Computed values

Within r2SCAN+rVV10, GdMnSi (P4/nmm) is found to have a spin polarisation of the current of 16 %, a root-mean-square Fermi velocity of 2.06 10⁵ m/s, a lowest plasma frequency of any direction of 1.47 eV, a resistivity times mean free path of 49.2 10⁻¹⁶ Ω m², a resistivity times mean free path, along the best axis of 46.2 10⁻¹⁶ Ω m² and a resistivity times mean free path, along the worst axis of 50.8 10⁻¹⁶ Ω m².